First-principles data

## Mg2B(11-20) in P-3m1, #164, 7.8 Å thick film
rVV10 results
remark: doubtful
average DOS within approximately ±0.2 eV of the Fermi level: 0.364 states/eV per atom

## Ba2TiMnSe6, (10-10) film, ca. 12 Å thick
GGA-PBEsol results
remark: not the ground state
average DOS within approximately ±0.2 eV of the Fermi level: 0.303 states/eV per atom
spin polarization near the Fermi level: -5.15 %
largest local spin magnetic moment μ_spin: 2.681 Bohr magnetons

## ZrCoGa2 in Cmcm
r2SCAN+rVV10 results
average DOS within approximately ±0.2 eV of the Fermi level: 0.463 states/eV per atom

## ScHfAu4(010) in C2/m, #12, 5.3 Å thick film
r²SCAN results
average DOS within approximately ±0.2 eV of the Fermi level: 0.712 states/eV per atom